First-principles data

wurtz-stannite Cu2CdSiSe4 was studied in r2SCAN+rVV10, where its formation energy equals -0.46 eV per atom.
LiMg2CoH4 (I-42m) was studied in DFT-PBE, where its formation energy equals -0.19 eV per atom.
Within r2SCAN+rVV10, KTi2VO6 (Cmcm) is found to have a density of 3.58 g/cm³, an energy above competing phases of 15 meV/atom and a cohesive energy of 6.31 eV/atom.
Within r2SCAN+U, Ba2CrF6 (Cmce) (remark: the magnetic order is undecided) is found to have a largest atomic moment of 3.06 μB, a magnetisation of 0.33 T and a lead of parallel spins over the best other order of 0.0 meV per magnetic atom.
Sr2MgP2 (Ibam) was studied in hybrid DFT (HSE06), where its formation energy equals -1.13 eV per atom.
VWN2 (Pbcm) was studied in DFT (r2SCAN), where its density equals 11.11 g/cm³, its energy above competing phases equals 114 meV/atom and its cohesive energy equals 6.35 eV/atom.
Within DFT (r2SCAN), SrNi3Ga2 (P6/mmm) is found to have a magnetic moment of 0.00 μB per atom.
Within DFT (r2SCAN), CoPtO4 (P21/c) is found to have a largest atomic moment of 0.25 μB, a magnetisation of 0.21 T, a size of the spin polarisation at Fermi level of 78 % and a lead of parallel spins over the best other order of 17 meV per magnetic atom.
Within DFT (r2SCAN), Rb2TiTeS2 (Cmcm) is found to have an electronic permittivity by r2SCAN of 5.56.
lead manganite (Pnnm) was studied in DFT (r2SCAN), where its density equals 7.61 g/cm³, its energy above competing phases equals 106 meV/atom and its cohesive energy equals 4.58 eV/atom.
Ba3CoTa2O9 (P-3m1) was studied in PBEsol+DMFT at 600 K, paramagnetic, where its largest instantaneous local moment along one axis by DMFT equals 2.90 μB, its paramagnet's largest lasting local moment along one axis by DMFT equals 2.9 μB and its gap of the paramagnet by DMFT equals 2.6 eV.
CsAg2Sb (I41/amd) was studied in DFT (r2SCAN), where its density equals 5.00 g/cm³ and its cohesive energy equals 2.43 eV/atom.
Mn5B2P (I4/mcm) was studied in DFT-PBE, where its formation energy equals -0.46 eV per atom.
Ba2AuI5 (C2/m) was studied in hybrid DFT (HSE06), where its calculated least direct gap equals 4.33 eV, its density equals 4.46 g/cm³ and its energy above competing phases equals 31 meV/atom.
Within r2SCANh, Li2ZnO2 (Fdd2) is found to have a magnetic moment of 0.00 μB per atom.
Within DFT-PBE, AgCa2Ta3O10 (P4/mmm) is found to have a magnetic moment of 0.00 μB per atom.
Within DFT (r2SCAN), LaAuIn (P-62m) is found to have a shear modulus of 34 GPa and a Young's modulus of 90 GPa.
Within r2SCAN+U, Ba3Ni2TaO9 (Cm) is found to have a magnetic moment of 0.20 μB per atom.
Within r2SCAN+D4, (PSCl3)(SCl3)(PCl6) (P3m1) is found to have a volume of 31.7 Å³ per atom.
K2AgCuF6 (P21/m) was studied in DFT (r2SCAN), where its largest atomic moment equals 0.94 μB, its magnetisation equals 0.09 T, its size of the spin polarisation at Fermi level equals 5 % and its lead of parallel spins over the best other order equals 16 meV per magnetic atom.
Within DFT (r2SCAN), ordered Zr0.5Ti0.5S (P-6m2) is found to have a formation energy of -1.73 eV per atom.
SrCuAlS3 (Cmcm) was studied in DD-r2SCANH with spin-orbit coupling, where its calculated band gap equals 2.36 eV.
ZrSeS2 (P21/m) (gap: HSE06, wavelength: 589, thickness: 500) was studied in an independent-particle absorption spectrum (r2SCAN+rVV10, shifted to HSE06's gap), where its calculated height of the onset of absorption above the band gap equals 0.50 eV, its spread of the onset of absorption between polarisations equals 0.41 eV, its absorption coefficient at 589 nm equals 8.20 per μm and its limiting solar efficiency of a film 500 nm thick equals 18.9 %.
Within DFT-PBE, NiFeScO4 (Imma) is found to have a magnetic moment of 0.43 μB per atom.